Task: estimate the r2SCAN+rVV10 result for La2CuBi4 (#115).
Answer: absolute value of the nuclear quadrupole coupling constant of copper 5.26 MHz and maximum copper nuclear quadrupole resonance (NQR) frequency 2.63 MHz

Q: What does r2SCAN give for LaCuW2O8 (#2)?
A: The energy separation between the two highest valence bands is 0.44 eV.

Q: What does r2SCAN give for NiPd6Au2 (#12)?
A: The resistivity–mean free path product along the worst axis is 16.3 ×10⁻¹⁶ Ω m² and the spin polarization P of the electric current is 48 %.

Q: What does r2SCAN+rVV10 give for LiAg4Cl5 (P3m1)?
A: The cell volume per atom is 24.4 Å^3/atom.

Q: What does r2SCAN give for CeIr2Sn2 (#129)?
A: The stiffness coefficient c11 is 182 GPa, the stiffness coefficient c12 is 97.5 GPa, the stiffness coefficient c13 is 114 GPa, the stiffness coefficient c33 is 203 GPa, the stiffness coefficient c44 is 29.2 GPa and the stiffness coefficient c66 is 42.4 GPa.

Task: estimate the r2SCAN result for Cu3Zn3Te2O12 (I213).
Answer: calculated smallest direct band-gap energy E_g,dir 1.27 eV and bandgap calculated with spin–orbit coupling (SOC) 1.25 eV

Task: estimate the r2SCAN+U result for Ce3PuO7 (#63).
Answer: saturation magnetization 0.41 T and spin polarization ratio at the Fermi level 100 %

Q: What does r2SCAN give for FeNi2 (#63)?
A: The Fe-site V_zz is -0.95 ×10²¹ V/m² and the EFG asymmetry parameter η at the Fe site is 0.83.

Q: What does r2SCAN give for CaAu6Zn (#123)?
A: The resistivity–mean free path product along the worst axis is 18.3 ×10⁻¹⁶ Ω m².

Q: What does r2SCAN+rVV10 shifted to the HSE06 gap give for SnSb2Se5 (#1)?
A: The n (λ = 589 nm, E at 37° to b) is 2.85, the refractive index at 589 nm in a direction 40° from the a axis is 3.11 and the refractive index (589 nm, 5° from c) is 3.29.

Task: estimate the r2SCAN result for ScRuPtAl (#47).
Answer: cell volume per atom 15.2 Å^3/atom

Q: What does r2SCAN+rVV10 give for YAg2Sn3Se6 (#12)?
A: The interband contribution to ε_2 at 0.5 eV is 22, the interband contribution to ε_2 at 0.75 eV is 8.5, the interband contribution to ε_2 at 1 eV is 2.3, the interband contribution to ε_2 at 1.25 eV is 2.7, the interband contribution to ε_2 at 1.5 eV is 4.1 and the interband contribution to ε_2 at 2 eV is 7.6.

Task: estimate the r2SCAN+rVV10 result for BaAgAs (#187).
Answer: Re ε_r at 633 nm wavelength 20 and imaginary permittivity ε″ at 633 nm 9.4

Task: estimate the r2SCAN+U result for Cs2Pu3O8(SeO3)2 (P-1).
Answer: shortest Se–O bond length 1.69 angstrom, shortest Pu–O bond length 1.76 angstrom and shortest Cs–O bond length 3.02 angstrom

Task: estimate the r2SCAN result for Y4Pd2InGe4 (#12).
Answer: density of electronic states at ε_F 0.26 per eV per atom

Q: What does r2SCAN give for ScZrPdZn (#99)?
A: The 3d orbital population per Zn atom (occupied states) is 9.9 and the zinc 3d band centre (filled states only, Fermi level at zero) is -7.32 eV.

Q: What does r2SCAN+U+rVV10 give for C2H7Cl2MnNO2 (C2/c)?
A: The maximum integrated spin magnetization within an atomic sphere is 4.21 μ_B and the energy of the lowest competing magnetic order relative to the lowest altermagnetic order is 0.0 meV per magnetic atom.

Task: estimate the r2SCAN+U+rVV10 result for C22H34CoN2O20Zn (#2).
Answer: calculated E_gap 3.33 eV

Task: estimate the r2SCAN result for CrCo2Ni (#123).
Answer: color coordinate L* 87, a* -2, CIELAB b* 0.00 and C*_ab 2

Task: estimate the r2SCAN result for Sr3Pt2Sn4 (C2/m).
Answer: DOS(E_F) (with SOC) 0.45 per eV per atom

Q: What does r2SCAN give for ordered Ta2.2Nb0.8B4 (#71)?
A: The spectral extent of optical hyperbolicity is 0.00 eV and the mean imaginary part of the interband dielectric function from 800 to 2500 nm is 33.

Q: What does r2SCAN with spin–orbit coupling give for Sc3Fe2Co7 (#166)?
A: The spin magnetization μ₀M is 1.01 T.

Task: estimate the r2SCAN result for Cu5Au4Ga (#2) (remark: metallic, and in good metals electrons carry most of the heat).
Answer: Pugh ratio (K/G) 4.79, longitudinal speed of sound 3.76 km s⁻¹, transverse elastic wave velocity v_t 1.52 km s⁻¹, average sound speed v_avg 1.72 km s⁻¹, Debye temp. 211 K and κ_min 0.64 W m-1 K-1

Task: estimate the r2SCAN result for Fe2RhPt2 (C2/m).
Answer: net magnetic moment μ 1.61 μB/atom

Task: estimate the r2SCAN result for FePSe (#31).
Answer: Fe-site V_zz -9.00 ×10²¹ V/m², EFG asymmetry parameter η at the Fe site 0.58, P-site V_zz 9.62 ×10²¹ V/m², EFG asymmetry parameter η at the P site 0.70, Se-site V_zz 14.6 ×10²¹ V/m² and EFG asymmetry parameter η at the Se site 0.11

Q: What does r2SCAN+rVV10 give for PtAuTe4 (#12)?
A: The stiffness coefficient c11 is 113 GPa, the stiffness coefficient c12 is 24.7 GPa, the stiffness coefficient c13 is 36.9 GPa, the stiffness coefficient c22 is 131 GPa, the stiffness coefficient c23 is 62.3 GPa and the stiffness coefficient c33 is 95.5 GPa.

Q: What does r2SCAN give for NbFe4Cu (#216)?
A: The cell volume per atom is 12.7 Å^3/atom.

Q: What does r2SCAN give for Mg2Ga (Pnma)?
A: The reflectivity at 450 nm is 79 %, the reflectivity at 550 nm is 77 %, the reflectivity at 633 nm is 76 % and the reflectivity at 650 nm is 75 %.

Q: What does r2SCAN give for ScHfPt2 (Cmcm)?
A: The reflectivity at 450 nm is 40 %, the reflectivity at 550 nm is 50 %, the reflectivity at 633 nm is 59 % and the reflectivity at 650 nm is 62 %.

Task: estimate the r2SCAN result for CrRh4AuGa2 (P4/mmm).
Answer: formation energy per atom -0.39 eV atom⁻¹

Q: What does r2SCAN give for Cu2AuGeS4 (#121)?
A: The 3d orbital population per Cu atom (occupied states) is 9.7, the copper 3d band centre (filled states only, Fermi level at zero) is -2.13 eV, the 5d orbital population per Au atom (occupied states) is 9.6, the gold 5d band centre (filled states only, Fermi level at zero) is -3.55 eV, the 4s orbital population per Ge atom (occupied states) is 1.3 and the germanium 4s band centre (filled states only, Fermi level at zero) is -10.56 eV.

Task: estimate the r2SCAN result for Sr2Al3Si (R-3m).
Answer: plasma energy ħω_p 4.41 eV, square root of the mean-square Fermi velocity 6.25 ×10⁵ m/s, product of resistivity and mean free path 17.7 ×10⁻¹⁶ Ω m², plasma frequency along the direction where it is lowest 4.03 eV, max. plasma freq. 4.59 eV and resistivity × MFP along the best axis 16.7 ×10⁻¹⁶ Ω m²